Heusler SnRu2Zr, Si(Sn), 1 of 8 replaced
functional: r2SCAN
substitution energy: -0.3 eV

AgCsCl2 (100) in No. 129, d_slab = 9.9 Å
functional: r2SCAN
calculated band gap: 3.0 eV
expt.: AgCsCl2 (Cmcm): optical gap = 4.38 eV (powder, indirect, microcrystals grown with NaCl additive (Na/Ag = 0.5), Tauc plot)

BiAs3Te3 in Cm
functional: PBEsol
energy of mixing from Bi4Te3 and As4Te3 in the R-3m structure: 17.30 meV/atom

Cu9ScCa2 (100) in No. 12, d_slab = 8.2 Å
functional: HSE06
calculated band gap: 0.0 eV